First-principles data

HSE06 run on baddeleyite-type HfO₂, Mg substituting for Hf complexed with Ta substituting for Hf (Mg_Hf–Ta_Hf), charge 0, spin 1/2, about C1 symmetry, nucleus: O with 2 Hf at 1.99 to 2.06 Å and 1 Mg at 2.01 Å, 2.77 Å from the atom with the most spin (remark: this charge is never the stable one) finished: p-orbital spin population in the atom's PAW sphere = 0.020 electrons
HSE06 run on monoclinic ZrO₂, Mg substituting for Zr complexed with an O vacancy (Mg_Zr–V_O), charge -1, spin 1/2, on the O site with 3 Zr at a mean 2.09 Å, about C1 symmetry, nucleus: O with 2 Zr at 2.00 to 2.03 Å and 1 Mg at 2.13 Å, 3.62 Å from the atom with the most spin finished: p-orbital spin population in the atom's PAW sphere = 0.008 electrons
HSE06 run on quartz (SiO₂) in #154, S substituting for O complexed with a Cu interstitial defect (S_O–Cuᵢ), charge 0, spin 1/2, about C1 symmetry, nucleus: O with 2 Si at 1.61 to 1.63 Å, 3.4 Å from the atom with the most spin (remark: this charge is never the stable one) finished: p-orbital spin population in the atom's PAW sphere = 0.011 electrons
HSE06 run on corundum (Al₂O₃), Rh substituting for Al (Rh_Al), charge +2, spin 1, about C1 symmetry, nucleus: O with 4 Al at 1.85 to 2.02 Å, 3.48 Å from the atom with the most spin, mean of 2 alike finished: p-orbital spin population in the atom's PAW sphere = 0.018 electrons